formula	space group	theory	result
AlB2-type NbB2	-	DFT (PBEsol)	density of states within about 0.2 eV of the Fermi energy 0.339 states/eV per atom; Fermi-surface average of vF 8.239 10⁵ m/s; direction-averaged Drude plasma frequency 8.503 eV; unscreened plasma energy in the basal plane 8.349 eV; unscreened plasma frequency along c 8.801 eV; orientation-averaged ρλ product 6.062 10⁻¹⁶ Ω m²
In3N2P	#156	DFT (PBE)	density of states within about 0.2 eV of the Fermi energy 0.119 states/eV per atom
CsCl-type ZrOs	-	RPBE	density of states within about 0.2 eV of the Fermi energy 0.197 states/eV per atom; Fermi-surface average of vF 8.918 10⁵ m/s; direction-averaged Drude plasma frequency 4.720 eV; orientation-averaged ρλ product 19.31 10⁻¹⁶ Ω m²
TaTiC	#156	AM05+SOC	density of states within about 0.2 eV of the Fermi energy 0.955 states/eV per atom; Fermi-surface average of vF 2.685 10⁵ m/s